Simulation summary

The P-N pair (PSi–NO) in zircon-type O4SiZr (charge -1, spin 1/2, about C1 symmetry, nucleus: P with 3 O at 1.55 to 1.57 Å and 1 N at 1.56 Å, part of the defect, 3.68 Å from the atom with the most spin) was studied in PBEsol on HSE06 geometries (remark: this charge is never the stable one; the isotropic part lacks core polarization; in a test radical the isotropic part was over 25% off the all-electron value), where its A_iso(³¹P) equals 3.15 MHz and its axial hyperfine parameter b of phosphorus-31 (with A∥ = a + 2b) equals 2.41 MHz. The Zn-Mg pair (ZnGa–MgGa) in 3C-GaP (charge -1, spin 1/2, about Cs symmetry, nucleus: P with 3 Ga at 2.34 to 2.36 Å and 1 Zn at 2.40 Å, 3.68 Å from the atom with the most spin) was studied in HSE06 (remark: probably depends on the cell's size; the isotropic part lacks core polarization), where its A_iso(³¹P) equals 90.1 MHz and its axial hyperfine parameter b of phosphorus-31 (with A∥ = a + 2b) equals 55.4 MHz. O on P's site next to interstitial H in zinc-blende InP in F-43m (charge +1, spin 1/2, about C3v symmetry, nucleus: P with 4 In at 2.55 to 2.59 Å, 4.11 Å from the atom with the most spin, mean of 6 alike) was studied in HSE06 (remark: this charge is never the stable one; the isotropic part lacks core polarization), where its A_iso(³¹P) equals 2.90 MHz and its axial hyperfine parameter b of phosphorus-31 (with A∥ = a + 2b) equals 2.90 MHz. The P-P pair (PSi–PGe) in zinc blende GeSi in F-43m, cubic (an ordered alloy, charge +1, spin 1/2, about C3v symmetry, nucleus: P with 3 Si at 2.30 Å, part of the defect, 2.68 Å from the atom with the most spin) was studied in PBEsol on HSE06 geometries (remark: the isotropic part lacks core polarization; in a test radical the isotropic part was over 25% off the all-electron value), where its A_iso(³¹P) equals 709 MHz and its axial hyperfine parameter b of phosphorus-31 (with A∥ = a + 2b) equals 73.0 MHz. The vacancy-P pair (VC–PSi) in 3C-CSi in F-43m, cubic (3C polytype, charge 0, spin 1/2, about Cs symmetry, nucleus: P with 3 C at 1.86 Å, part of the defect, 3.19 Å from the atom with the most spin) was studied in HSE06 (remark: the isotropic part lacks core polarization), where its A_iso(³¹P) equals 7.07 MHz and its axial hyperfine parameter b of phosphorus-31 (with A∥ = a + 2b) equals 4.05 MHz. The P-P pair (PSi–PSi) in HfO4Si in I41/amd, tetragonal (charge +1, spin 1/2, about C1 symmetry, nucleus: P with 4 O at 1.60 to 1.68 Å, part of the defect and with the most spin) was studied in HSE06 (remark: this charge is never the stable one; the isotropic part lacks core polarization), where its A_iso(³¹P) equals 2970 MHz and its axial hyperfine parameter b of phosphorus-31 (with A∥ = a + 2b) equals 130 MHz.